Calculated properties

We ran HSE06 on monoclinic Al3In4P6Sb (Cm) (+3% [001]/[010] shear strain) and found that its mean nearest-neighbor separation is 2.437 Å, its shortest Al nearest-neighbour distance is 2.365 Å and its maximum first-shell Al–neighbour separation r_max is 2.616 Å.